Task: estimate the PET-MAD-S 1.6 (machine-learned potential) result for Mo substituting for Y in tetragonal YC2 (space group I4/mmm) (1 in 16).
Answer: substitution energy 4.01 eV

Task: estimate the DFT-HSE06 result for an In substitutional on Si (InSi) in Bi₂Si₂O₇ (space group #12) (substituted fraction x = 1/6) (remark: doubtful: a missing or small moment may come from starting with too little spin, or none).
Answer: substitution energy 6.68 eV

Task: estimate the AM05 result for Au substituting for Ir in CaIrP (space group P213) (1 in 8) (remark: doubtful: it includes the strain energy of another functional's geometry).
Answer: substitution energy 0.61 eV

Task: estimate the mBEEF result for a Fe substitutional on Ge (FeGe) in ZnGeO₃ ilmenite (substituted fraction x = 1/8) (remark: doubtful: it includes the strain energy of another functional's geometry).
Answer: substitution energy 1.64 eV

Q: What does GAM give for Sb substituting for Cd in CdZnO2 (space group Cmmm) (1 in 8) (remark: doubtful: it includes the strain energy of another functional's geometry)?
A: The substitution energy is 0.51 eV.

Q: What does optB88-vdW give for Ba substituting for Rb in Rb2K2CdP2 (space group R-3m) (1 in 8) (remark: doubtful: it includes the strain energy of another functional's geometry)?
A: The substitution energy is -0.33 eV.

Q: What does DFT-PBEsol give for an In substitutional on Ag (InAg) in Mg₄La₅Ag (space group #123) (substituted fraction x = 1/4)?
A: The substitution energy is -0.49 eV.

Q: What does DFT-PBEsol give for a N substitutional on B (NB) (next to 5 B and 1 C) in rhombohedral B₁₃C₂ (substituted fraction x = 1/52)?
A: The substitution energy is 0.07 eV.

Q: What does DFT-PBEsol give for a S substitutional on B (SB) in Fe₇B₃ (space group #186) (substituted fraction x = 1/12)?
A: The substitution energy is 0.35 eV.

Q: What does optB88-vdW give for an In substitutional on Al (In_{Al}) in VMoMnFeAl (space group #160) (substituted fraction x = 1/7) (remark: doubtful: it includes the strain energy of another functional's geometry)?
A: The substitution energy is 1.98 eV.

Task: estimate the DFT-r2SCAN result for an In substitutional on Si (InSi) in Ba₂Pt₅Si (space group #107) (substituted fraction x = 1/4).
Answer: substitution energy 1.68 eV

Task: estimate the rVV10 result for Bi substituting for Te (3-fold site) in Sn2Ge2Se3Te (space group Pm) (1 in 4).
Answer: substitution energy 1.23 eV